Calculated properties

According to RPBE//r2SCAN+rVV10, the reaction HBr(g) → Br(surface) + 1/2 H2(g) on Br adsorbed on clean Pd(111), coverage 3.8 nm⁻² (A = 0.79 nm² per surface cell) (remark: r2SCAN+rVV10 missed its lab check; its electronic state is in doubt; r2SCAN+rVV10's magnetism here may be an artefact) has a mean reaction energy (from zero up to this coverage) of -0.79 eV. According to HSE06//r2SCAN+rVV10, the reaction HBr(g) → HBr(surface, split or whole) on initially clean α-MoO3(010) surface after adsorption of 5.4 HBr molecules per nm² (A = 1.29 nm² per surface cell) (remark: not checked against measurements; a rebuilt layer, which a real surface needn't reach; the slab may be too thin) has a mean reaction energy (from zero up to this coverage) of -0.27 eV and a mean reaction energy (from 3.1 per nm² up to this coverage) of -0.31 eV. At the rev-vdW-DF2//r2SCAN+rVV10 level, the reaction HCl(g) → HCl(surface, split or whole) on GaN(10-10) with one NH2 on each top Ga and one H on each top N, after adsorption of 6.1 HCl per nm² (A = 0.99 nm² per surface cell) (remark: not checked against measurements) shows a mean reaction energy (from zero up to this coverage) of -1.40 eV and a mean reaction energy (from 4.1 per nm² up to this coverage) of -1.02 eV. At the HSE06//r2SCAN+rVV10 level, the reaction O(g) → O(surface) on Ge(111), with one Cl on each top Ge atom, after adsorbing 2.4 O per nm² (1.25 nm² cell) (remark: r2SCAN+rVV10 missed its lab check on metals; a rebuilt layer, which a real surface needn't reach) shows a mean reaction energy (from zero up to this coverage) of -4.42 eV.